First-principles data

tetragonal LiNaBr2 (No. 123) by DFT-r2SCAN → calculated band gap 5.3 eV
AsPTe3 (Cm) by rVV10 (remark: without LO-TO splitting) → highest optical phonon frequency at Γ 258 1/cm
orthorhombic bismuth metasilicate (No. 36), -1% uniaxial strain along [100] by optB88-vdW → ΔE vs. the undeformed cell 0.464 meV/atom, uniaxial tensile stress (negative in compression) -1.030 GPa
cubic GaPt (No. 221) by DFT (LDA) → N(E) within ~0.4 eV of EF 0.434 states/eV per atom
alpha-cristobalite-like carbon dioxide by DFT-HSE06 → calculated band gap 8.8 eV
orthorhombic AgNiY2 (No. 38), +6.75% shear strain between [001] and [100] by DFT-r2SCAN (remark: without LO-TO splitting) → highest optical phonon frequency at Γ 188 1/cm
tetragonal Al7CdLa2 (No. 99) by HISS (remark: doubtful: the average over energy may be far from the value at the Fermi level itself, and can even change the other way) → N(E) within ~0.2 eV of EF 0.346 states/eV per atom
hexagonal BiZnRb (No. 187) by PET-OMat-S (machine-learned potential) → mean atomic volume 38 Å3/atom
monoclinic Al2ZnSeS3 (No. 8) by r²SCAN+D3(BJ) → direction-averaged optical dielectric constant 5.008, long-wavelength index of refraction (isotropic average) 2.238
tetragonal CuLi5 (No. 123), on the lattice of Ag5Cu by LAK → N(E) within ~0.2 eV of EF 0.385 states/eV per atom
rhombohedral tin monophosphide (No. 160) by DFT (LDA) → N(E) within ~0.2 eV of EF 0.080 states/eV per atom
orthorhombic Au2GeSiS4 (No. 42), on the lattice of Ag2GeSiS4 by DFT-PBEsol (remark: without LO-TO splitting) → highest optical phonon frequency at Γ 487 1/cm